{"compound": "orthorhombic Ca₅Si₂O₈(SO₄)", "space_group": "Pnma", "method": "r2SCAN", "Ca phonon band center [1/cm]": 221, "Si phonon band center [1/cm]": 587, "S phonon band center [1/cm]": 685, "O phonon band center [1/cm]": 476}
{"compound": "orthorhombic TlAgS", "space_group": "Pnma", "method": "r2SCAN", "mean on-site force constant Φii of Tl [N/m]": 25, "mean on-site force constant Φii of Ag [N/m]": 51, "mean on-site force constant Φii of S [N/m]": 78}